Q: What does r²SCAN give for a Si vacancy close to the Si(001)/SiO$_2$ interface in model no. 3 (8.8 Å into the Si from interface 2, at a site bonded to 4 Si) (remark: one site in one model; one charge is only metastable; a nearby site is lower; a lower state of another sort isn't counted; the defect moves or rebonds away from this site; the carrier is trapped on other atoms nearby; the same calculation in HSE06 missed its lab check)?
A: The transition level above valence band of Si (-1/-2) is 0.84 eV.

Q: What does TASK give for a Si dangling bond (backed by two Si and one O) with P in place of the Si near the interface of HfO2/SiO2 on Si(001) (top interface SiO$_2$/Si(001), no. 1, 0.6 Å on the Si side) (remark: one site in one model; one charge is only metastable; the same calculation in HSE06 missed its lab check)?
A: The transition level above valence band of Si (+1/0) is -0.33 eV.